Computed values

crystal; case; theory; remark; result
the reaction AlH3Cl* + MoOCl3* → MoHOCl3* + AlH2Cl* on Mo(110); -; optB88-vdW//rev-vdW-DF2; "this method puts whole depositions too far uphill; a bond is so stretched that an adsorbate may be little more than its pieces"; reaction energy with each species adsorbed separately 0.03 eV
amorphous InGaZnO4 of low density (5.53 g/cm³); "Zn atom (neighbours O at 1.93, 1.94 and 2.07 Å; H at 1.76 Å; nearest metal In at 2.84 Å; 1.76 Å from the defect) at interstitial H (charge -1; as H on metal; nearest metals Zn at 1.8 Å, In at 1.9 Å, Zn at 2.5 Å, Ga at 2.8 Å and In at 3.1 Å)"; LAK ΔSCF on r²SCAN geometries; "not checked against measurements; a learned potential made the glass; usually not the lowest form at this charge; without the cell's charged background, about 0.2 eV higher per unit of positive charge"; ΔEB(Zn 2p) with respect to the pristine-film Zn average -0.21 eV
2-atom copper cluster on the bare (110) surface of rutile TiO₂; lowest-energy structure found, unreacted with the surface; rev-vdW-DF2; "the same calculation in r2SCAN+rVV10 missed its lab check; depends on the slab's thickness"; "Eb/n relative to isolated adatoms (positive = attractive) 0.37 eV; energy required to detach a single atom from the cluster onto the bare surface as an isolated adatom 0.74 eV; formation energy per atom relative to the bulk metal 1.40 eV; E_bind per atom, free-atom reference (positive = stable) 2.20 eV"
Si; silicon-vacancy-assisted migration of silicon-site gallium, path: the lowest for long-range travel, charge -1; DFT-r2SCAN; this method missed its lab check; "pressure derivative of the migration barrier, dE_m/dP -14.2 Å3; lowest slope of migration energy vs. tensile biaxial strain in the (001) plane among hop orientations 106 meV/%; maximum ∂Em/∂ε_biax over orientations, (001) plane, tensile strain positive 111 meV/%; minimum strain derivative of the migration barrier over orientations, uniaxial stress along [110] (tensile strain positive) -16 meV/%; maximum strain derivative of the migration barrier over orientations, uniaxial stress along [110] (tensile strain positive) 120 meV/%"